Calculations on anatase TiO2 with 2 Dy for Ti and 1 O vacancy in 16 formula units (lowest arrangement found, stress-free, space group P1, the ideal anatase cell's axes a ≤ b, single domain at 0 K and fixed strain) with r2SCAN+rVV10 with PBEsol's Born charges and ε∞ (remark: this method missed its lab check; the anatase cell is probably only metastable; functionals disagree on whether it's polar; seems to include a switch that may be irreversible; the cell is polar, so this may be a frozen ferroelectric's response) yield a dielectric constant along a between fields of ±1 MV/cm of 73.1, a field-induced polarization along a at 1 MV/cm (stiffer sense) of 4.23 μC/cm², a dielectric energy density under 1 MV/cm applied in the less polarizable sense along a of 2.07 J/cm³, a change in a-axis polarization from 0 to 1 MV/cm for the field polarity with the larger response of 8.55 μC/cm² and an ESD at 1 MV/cm along a (softer bias polarity) of 2.27 J/cm³.
With transition-state theory on optB88-vdW//r2SCAN+rVV10, we obtain for Ge2H6 adsorbed on Si(100)-(2×1), with one H on each dimer atom (1.18 nm² cell) (remark: not checked against measurements) a log10(k_des/s⁻¹) for molecular desorption at 150 °C of 11.6, a log10(k_des/s⁻¹) for molecular desorption at 250 °C of 12.4 and a log10(k_des/s⁻¹) for molecular desorption at 350 °C of 13.0.